{"compound": "dried amorphous SiO2, with strained, exposed Si and 1.4 free OH per nm²", "system": "reaction GeCl4 → GeCl3* + Cl* (opening one of the surface's Si-O bonds), 1.45 nm² cell, gas at 10 Pa", "method": "transition-state theory on rev-vdW-DF2//r²SCAN+rVV10", "remark": "this method missed its lab check on sticking probabilities; one patch of a glass that a learned potential made; the slab has a lower form; with estimated vibrations", "log10 of the rate constant of the reaction from the adsorbed state in s⁻¹ (250 °C)": 7.2}